Task: estimate the rev-vdW-DF2 result for WO_ad on the Si termination of tetragonal WSi₂(112) already bearing O adatoms at an areal density of 12.1 nm⁻² (1.24 nm² cell) (remark: the surface itself rearranges; the layer rearranges into a higher form than its reference, and a lower one may exist; may include a further rebuilding of the surface).
Answer: shortest W-Si distance (adsorbate W, surface Si) 2.40 Å, shortest tungsten-tungsten bond from adsorbate to surface 2.47 Å, shortest O-Si distance (adsorbate O, surface Si) 1.68 Å and W–O bond length in the adsorbate 1.91 Å